Pd1 Te2 (space group P-3m1), -3% biaxial strain in the (10-10) plane | hybrid DFT (HSE06) | DOS near EF (about ±0.2 eV): 0.364 states/eV per atom | average electron speed at the Fermi level: 7.090 10⁵ m/s | half-trace of the in-plane stress tensor (compression negative): -3.140 GPa
Co2 Ir1 Ru1 Si4 (space group Pmmm), at 10 GPa | MVS | DOS near EF (about ±0.2 eV): 0.456 states/eV per atom
Cd2 Ru1 Zn4 (space group I4/mmm) | r2SCAN+rVV10 | DOS near EF (about ±0.2 eV): 0.392 states/eV per atom
Ir2 Mg1 Sn2 (space group P-3m1) | DFT-PBEsol | DOS near EF (about ±0.2 eV): 0.403 states/eV per atom | VRH shear modulus G: 57.10 GPa | polycrystalline Young's modulus (Hill): 150.7 GPa | elastic stiffness c11: 198.5 GPa | elastic stiffness c12: 99.19 GPa | elastic stiffness c13: 95.37 GPa
Ag3 I6 Rb1 (space group Cmmm), at 1.5 GPa | DFT (LDA) | DOS near EF (about ±0.2 eV): 0.542 states/eV per atom
Co1 Fe2 (space group P-3m1), +1.2% biaxial strain in the (0001) plane | DFT (r2SCAN) | DOS near EF (about ±0.2 eV): 0.373 states/eV per atom | average electron speed at the Fermi level: 6.309 10⁵ m/s | spin polarisation near the Fermi level: -31.75 % | maximum atom-resolved spin moment: 2.866 Bohr magnetons | μ_orb of the most magnetic element: 0.056 Bohr magnetons | energy difference ΔE with respect to the unstrained lattice: 4.341 meV atom⁻¹
Cu1 Mg1 Sn2 (space group Cmcm) | revTPSS | DOS near EF (about ±0.2 eV): 0.395 states/eV per atom
Sr5Cu (space group P4/mmm) | DFT (LDA) | DOS near EF (about ±0.2 eV): 0.797 states/eV per atom
Cu2 Se2 Sn1 Te1 (space group Imm2) | rev-vdW-DF2 | DOS near EF (about ±0.2 eV): 0.082 states/eV per atom
Au1 In1 (space group Pnma), +1.2% uniaxial strain along [100] | r2SCAN+SOC | DOS near EF (about ±0.2 eV): 0.288 states/eV per atom | energy difference ΔE with respect to the unstrained lattice: 0.631 meV atom⁻¹ | tension-positive uniaxial stress: 0.657 GPa
Cu1 In1 Ir1 Zr1 (space group F-43m) | WC | DOS near EF (about ±0.2 eV): 0.697 states/eV per atom | average electron speed at the Fermi level: 3.724 10⁵ m/s
Nb1 V5 (space group Cmmm) | DFT-PBEsol | DOS near EF (about ±0.2 eV): 1.656 states/eV per atom | VRH shear modulus G: 34.60 GPa | polycrystalline Young's modulus (Hill): 97.86 GPa | Poisson's ratio (Hill): 0.414 | longitudinal sound speed in the polycrystalline material: 5.813 km/s | polycrystalline transverse sound velocity: 2.224 km/s
CaYSeS (space group P4mm) | DFT (LDA) | DOS near EF (about ±0.2 eV): 0.284 states/eV per atom
Ag1 O1 Y3 (space group P4/mbm), on the lattice of Y3CuO | DFT (r2SCAN) | DOS near EF (about ±0.2 eV): 0.631 states/eV per atom
Co2 Ga1 Ge1 (space group Fm-3m), on the lattice of Co2AlGe | DFT-PBEsol | DOS near EF (about ±0.2 eV): 0.426 states/eV per atom | average electron speed at the Fermi level: 4.545 10⁵ m/s | spin polarisation near the Fermi level: 23.04 % | VRH shear modulus G: 67.16 GPa | polycrystalline Young's modulus (Hill): 182.3 GPa | elastic stiffness c11: 295.8 GPa
Ga1 Pt2 Sc3 (space group Immm) | DFT (r2SCAN) | DOS near EF (about ±0.2 eV): 0.491 states/eV per atom
Ag1 Al1 Sr2 (space group P21/m) | DFT-PBEsol | DOS near EF (about ±0.2 eV): 0.759 states/eV per atom | VRH shear modulus G: 9.87 GPa | polycrystalline Young's modulus (Hill): 26.68 GPa | Poisson's ratio (Hill): 0.351 | longitudinal sound speed in the polycrystalline material: 3.248 km/s | polycrystalline transverse sound velocity: 1.556 km/s
Hf1 Mo1 S6 Sn1 (space group P3m1), at 2 GPa | rVV10 | DOS near EF (about ±0.2 eV): 0.228 states/eV per atom
Ta2HfVC3 (space group Cm) | LAK | DOS near EF (about ±0.2 eV): 0.411 states/eV per atom
Cd1 Co4 Pt5 (space group P4/mmm), on the lattice of Co4Pt5Zn | DFT-PBEsol | DOS near EF (about ±0.2 eV): 1.010 states/eV per atom | spin polarisation near the Fermi level: -56.68 % | maximum atom-resolved spin moment: 1.820 Bohr magnetons | μ_orb of the most magnetic element: 0.076 Bohr magnetons
SnGe5Pb2 (space group Pmm2), -1.5% uniaxial strain along [001] | hybrid DFT (HSE06) | DOS near EF (about ±0.2 eV): 0.082 states/eV per atom
Al3 Fe5 (space group Cmmm), +1.5% uniaxial strain along [001] | DFT (r2SCAN) (remark: doubtful: it relaxed to a cell whose proportions differ from the given one's by over 8%) | DOS near EF (about ±0.2 eV): 0.630 states/eV per atom | spin polarisation near the Fermi level: -40.78 % | maximum atom-resolved spin moment: 2.780 Bohr magnetons | energy difference ΔE with respect to the unstrained lattice: 1.687 meV atom⁻¹ | tension-positive uniaxial stress: 3.563 GPa
Pt1 Rh6 (space group C2/m), +1.6% uniaxial strain along [010], other dimensions held | hybrid DFT (HSE06) | DOS near EF (about ±0.2 eV): 0.912 states/eV per atom | energy difference ΔE with respect to the unstrained lattice: 4.904 meV atom⁻¹ | tension-positive uniaxial stress: 7.019 GPa
Ag1 Br6 Cu1 Ir1 (space group R3), +2.4% biaxial strain in the (0001) plane | optPBE-vdW | DOS near EF (about ±0.2 eV): 0.918 states/eV per atom